vdW-DF2 predicts that ScO2 [P42/mnm] has an average DOS within approximately ±0.2 eV of the Fermi level of 1.396 states/eV per atom and an energy per atom referenced to the C2/m structure of 280.4 meV/atom.
LDA predicts that tetragonal MnOsSe2 [P-4m2, No. 115] has a heat of formation of 0.01 eV per atom.
PET-OMat-S (machine-learned potential) predicts that Cd3SbI3 [Pm] has a shear modulus (VRH average) of 5.44 GPa, a Hill-averaged Young's modulus of 14.07 GPa, a Voigt-Reuss-Hill Poisson ratio ν_VRH of 0.294, a polycrystalline longitudinal sound velocity of 2.024 km/s, a transverse elastic wave velocity in the polycrystal of 1.093 km/s and a ΘD (elastic) of 103.1 K.
PBEsol gives tetragonal LiAg2SbSe4 [I-4, No. 82] a heat of formation of -0.28 eV per atom.
r2SCAN predicts that tetragonal Pd4Cu3Ga [I4/mmm, No. 139] has a calculated electronic band gap of 0.00 eV.
rVV10 predicts that C14H18Ag2Cl4N2 [C2/m] (remark: without LO-TO splitting) has a highest Γ-point phonon frequency of 3116 cm⁻¹.
r2SCAN gives rhombohedral La4Ti3O12 [R-3, No. 148] (+1.6% biaxial strain in the (0001) plane, other dimensions held) a hole effective mass mh* harmonically averaged over directions of 1.314 m_0, an energy difference ΔE with respect to the unstrained lattice of 7.554 meV/atom and an avg. in-plane stress (+ = tension) of 6.387 GPa.
LDA gives PdAuCu3 [C2/c] an average DOS within approximately ±0.2 eV of the Fermi level of 0.301 states/eV per atom.
MS1 predicts that tetragonal Hf3Rh4Ni [P4/mmm, No. 123] (remark: doubtful: the average over energy may be far from the value at the Fermi level itself, and can even change the other way) has an average DOS within approximately ±0.2 eV of the Fermi level of 0.409 states/eV per atom.
HSE12s predicts that Na3AuS2 [R32] (on the lattice of Ag3AuS2) has an electron effective mass m* of 0.54 m_0.
rev-vdW-DF2 predicts that trigonal Ge2Bi2S5 [P-3m1, No. 164] has an electron effective mass m* of 0.21 m_0.
rev-vdW-DF2 gives orthorhombic BaP2O4H4 [Ccce, No. 68] a calculated electronic band gap of 4.96 eV.